Task: estimate the WC result for Y2Cu2Ga in Cmmm.
Answer: electronic DOS in a window of about ±0.2 eV centered on the Fermi energy 0.706 states/eV per atom

Q: What does DFT-LDA give for NaVN2 in Fd-3m?
A: The m_e* is 0.48 mₑ.

Task: estimate the HSE06+D3(BJ) result for C6H6BrNO in P21.
Answer: calculated smallest valence-to-conduction band gap at the same k-point 4.861 eV

Q: What does HSE06 hybrid DFT give for a free-standing 2D crystal of Sn2SeTe (on the lattice of Ge2SeTe)?
A: The calculated bandgap is 0.00 eV.

Task: estimate the HSE06 hybrid DFT result for Co3Ag2Cu2 in C2/m.
Answer: calculated bandgap 0.00 eV

Task: estimate the r²SCAN-L result for Ti2MoSe2Te4 in P3m1.
Answer: electronic DOS in a window of about ±0.2 eV centered on the Fermi energy 0.472 states/eV per atom

Q: What does DFT-LDA give for Zr4MoN4 in I4/m (+1.5% biaxial strain in the (001) plane, other dimensions held)?
A: The electronic DOS in a window of about ±0.2 eV centered on the Fermi energy is 0.286 states/eV per atom.

Task: estimate the GW (G0W0 from HSE06) result for bromine (Br) in P21/c.
Answer: calculated bandgap 2.98 eV

Task: estimate the r2SCAN meta-GGA result for Ba4SrO5 in I4/m.
Answer: formation enthalpy -2.79 eV/atom

Task: estimate the GGA-PBEsol result for CrCu3 in I4/mmm (on the lattice of CrAl3).
Answer: calculated bandgap 0.00 eV

Q: What does r²SCAN+rVV10 give for HfMoSn2Se8 in C2/m (-0.75% biaxial strain in the (010) plane)?
A: The cell length a is 12.00 Å, the unit-cell parameter b is 7.456 Å, the length of lattice vector c is 8.911 Å, the mass density is 6.380 g/cc, the mean NN distance is 2.627 Å and the shortest Mo–neighbor distance in the first coordination shell is 2.591 Å.

Task: estimate the GGA-PBEsol result for Ga2SiO5 in Pnma (at 3 GPa).
Answer: volume per atom 11.1 Å3/atom